[r²SCAN+rVV10] Hg3SnTe2Cl6 (space group C2/m): calculated Eg = 2.14 eV
[r2SCAN] YZr2Zn (space group P4mm): electric field gradient Vzz at Y = -4.72 ×10²¹ V/m², EFG asymmetry (Y) = 0.00, electric field gradient Vzz at Zn = -0.94 ×10²¹ V/m², EFG asymmetry (Zn) = 0.00, magnitude of CQ(Zn) = 2.76 MHz, highest NQR transition frequency for Zn = 0.829 MHz
[r2SCAN] ScMoO4F (space group C2/m): energy separation between the two highest valence bands = 0.00 eV
[r²SCAN+U] TlAcFe2O6 (space group Imm2): V/N = 12.2 Å³/atom
[r2SCAN] Cs4PuF7 (space group C2/m): site-projected magnetic moment of Pu = 4.34 μB
[r2SCAN] MgPd4Zn (space group C2/m): ωp = 6.42 eV, root mean square (RMS) electron velocity on the Fermi surface = 8.90 ×10⁵ m/s, bulk resistivity × electron mean free path = 10.8 ×10⁻¹⁶ Ω m², lowest Drude plasma frequency = 5.98 eV, highest plasma frequency ωp in any direction = 6.72 eV, electrical resistivity times electron mean free path (ρ·λ) for transport along the best axis = 9.74 ×10⁻¹⁶ Ω m²
[r²SCAN+U+rVV10] TlAgCoCl4 (space group I-4): ΔE_hull = 94 meV per atom, mass density = 4.24 g/cm^3, energy of formation including the spin-orbit interaction = -0.853 eV atom⁻¹
[r²SCAN+rVV10] CsCaBi (space group P4/nmm): formation enthalpy = -0.93 eV atom⁻¹
[HSE06] UHSe2 (space group R3m): calculated minimum direct energy gap = 1.89 eV
[r²SCAN+rVV10] C10H16Cl2N4O8 (space group P-1): energy separation between the two highest valence bands = 0.09 eV
[r2SCAN] Sr6BiO8 (space group Fm-3m): bulk modulus B = 84.7 GPa
[r²SCAN+U+rVV10] Tl3CoCl5 (space group I4/mcm): AFM ordering temperature (TN) = 5.0 K, molecular-field ordering temperature = 6.5 K, Curie–Weiss θ = -4.4 K, magnon bandwidth W = 1.2 meV, largest spin-wave velocity = 0.65 km/s
[r²SCAN+rVV10] Sb2O2BrCl (space group P4mm): energy separation between the two highest valence bands = 0.14 eV
[r²SCAN+U] BaW16O42(P2O7)2 (space group C2/m): ⟨q_Bader⟩(Ba) = 1.73 e, ⟨q_Bader⟩(W) = 3.15 e, ⟨q_Bader⟩(P) = 3.92 e, ⟨q_Bader⟩(O) = -1.21 e
[r2SCAN] Pt6AuIn (space group P4/mmm): density of states at the Fermi level = 0.94 per eV per atom
[r2SCAN] Ta4C2PS (space group P-6m2): Ta 5d projected DOS at the Fermi level (states/eV per Ta atom) = 0.49, C 2p projected DOS at the Fermi level (states/eV per C atom) = 0.071, P 3p projected DOS at the Fermi level (states/eV per P atom) = 0.12, S 3p projected DOS at the Fermi level (states/eV per S atom) = 0.13
[r2SCAN] Y2RhGa3 (space group Cm): ⟨q_Bader⟩(Y) = 1.65 e, ⟨q_Bader⟩(Rh) = -1.49 e, ⟨q_Bader⟩(Ga) = -0.60 e
[r²SCAN+U] CoF3 (space group C2/c): electron effective mass = 19.00 m_e
[r2SCAN] LaMnCuGe2 (space group I-4m2): formation enthalpy = -0.61 eV atom⁻¹
[r2SCAN] MoMnRh2 (space group I4/mmm): Mo 4d projected DOS at the Fermi level (states/eV per Mo atom) = 0.90, Mn 3d projected DOS at the Fermi level (states/eV per Mn atom) = 0.61, Rh 4d projected DOS at the Fermi level (states/eV per Rh atom) = 0.61
[r2SCAN] Y5Ni2As (space group I4/mcm): L* value = 76, CIE 1976 a* coordinate = 0.00, b* coordinate in CIELAB colour space = 6, CIE 1976 a,b chroma = 6
[HSE06] BaSrSiS4 (space group P21/m): calculated minimum direct energy gap = 4.02 eV, calculated Eg^SOC = 3.95 eV
[r2SCAN] rutile PtO2: ωp = 1.84 eV, root mean square (RMS) electron velocity on the Fermi surface = 2.21 ×10⁵ m/s, bulk resistivity × electron mean free path = 36.6 ×10⁻¹⁶ Ω m², lowest Drude plasma frequency = 1.79 eV, highest plasma frequency ωp in any direction = 1.87 eV, electrical resistivity times electron mean free path (ρ·λ) for transport along the best axis = 36.0 ×10⁻¹⁶ Ω m²
[r2SCAN] Sr3Zn2 (space group R-3c): nearest-neighbour spacing d(Zn–Zn) = 2.44 angstrom, shortest Sr–Zn bond length = 3.28 angstrom